Zr3In (P63/mmc, #194) | MS1 | formation enthalpy -0.3 eV atom⁻¹
ScZr4NbSi4 (P4/m, #83) | MS1 | mean atomic volume 18 Å³/atom
Zr2N2Se (P-3m1) | B3PW91 | calculated direct band gap 2.885 eV
BaCa2Mg6Sb6 (P-31m) | PBEsol | directionally averaged lattice thermal conductivity κ_L at 300 K 3.546 W m-1 K-1 | 300 K lattice thermal conductivity (LTC) transverse to the c axis 3.605 W m-1 K-1 | lattice thermal conductivity in the c direction at 300 K 3.428 W m-1 K-1 | isotropic average of the lattice thermal conductivity tensor at 300 K in the absence of isotopic disorder 3.577 W m-1 K-1
Mn3RuSn8 (P422, #89) | MACE-MPA-0 (machine-learned potential) | formation enthalpy -0.1 eV atom⁻¹
Co5Al (Amm2, #38) | LDA | net spin moment 1.1 μ_B/atom
PdO2F2 (P-1, #2) | TASK | average electron effective mass 2.52 m0
Ga4TeSeS2 (Cm, #8), +2% (100) biaxial strain, out-of-plane dimension fixed | rVV10 | calculated direct band gap 0.180 eV